Calculated properties

DFT (r2SCAN) run on ZrTiGa (P6_3/mmc, hexagonal) finished: intraband plasma frequency = 3.62 eV, vF,rms = 3.29 ×10⁵ m/s, ρ0λ product = 12.9 ×10⁻¹⁶ Ω m², lowest plasma frequency ωp = 3.00 eV, largest principal plasma frequency = 4.62 eV, ρλ product along the best axis = 8.46 ×10⁻¹⁶ Ω m²